Computed values

PtZrHf$_{2}$S$_{8}$ [P-1]
functional: PBE+D3(BJ)
mean bond length at the Zr site for 6-fold coordination: 2.555 Å

Ti$_{2}$ZrHfO$_{8}$ [C222]
functional: DFT (PBE)
mean bond length at the Zr site for 6-fold coordination: 2.083 Å

SnZrHf$_{2}$O$_{8}$ [Cm]
functional: DFT (PBE)
mean bond length at the Zr site for 6-fold coordination: 2.108 Å
mean bond length at the Sn site for 6-fold coordination: 2.094 Å